{"compound": "trigonal Re1 S1 Se3 Ta1", "space_group": "P3m1", "method": "GGA-PBEsol", "calculated band gap [eV]": 0.00}
{"compound": "defect chalcopyrite mercury gallium selenide", "system": "-1% biaxial strain parallel to (110)", "method": "HSE06@PBE", "calculated band gap [eV]": 1.75, "observed": "unstrained HgGa2Se4 (defect chalcopyrite, I-4): band gap 1.95 eV (298 K)"}
{"compound": "cubic Al1 N4 Ti3", "space_group": "Pm-3m", "method": "WC", "calculated band gap [eV]": 0.00}
{"compound": "Br1 Co1 S1", "system": "nanosheet", "method": "rev-vdW-DF2", "remark": "doubtful: so small a gap may close between the k-points", "calculated band gap [eV]": 0.03}